| crystal | symmetry | functional | remark | ΔEf [eV per atom] |
|---|---|---|---|---|
| Ga₃AlAs₃Sb | R3m, no. 160 | SCAN | doubtful: it includes the strain energy of another functional's geometry | -0.34 |
| V₂Pd₃Pt₃ | Pmmm, no. 47 | HSE | - | -0.52 |
| MgSn₅S₆ | C2/m, no. 12 | r²SCAN | - | -0.58 |
| SnGaF₅ | Immm, no. 71 | r²SCAN | - | -2.63 |